MoCr3Rh4 (space group I4/mmm), (100) surface, 3.7 Å film; GGA-PBEsol (remark: not the ground state; doubtful: the run may have ended in a false, metastable or unconverged electronic or spin state); spin polarisation near the Fermi level 36.32 %
perovskite GdTiO3; r²SCAN (remark: doubtful: the cells may be in different spin or electronic states, so their differences needn't come from the stated change); spin polarisation near the Fermi level 28.40 %
W3VS5Se3 (space group P3m1); DFT-LDA (remark: doubtful: the run may have ended in a false, metastable or unconverged electronic or spin state); spin polarisation near the Fermi level -0.97 %; largest spin moment on one atom 0.231 μB
Nb2Cr3Co (space group R-3m), Fe(Co) center, 1 in every 4 substituted; GAM; spin polarisation near the Fermi level 0.33 %; largest spin moment on one atom 2.448 μB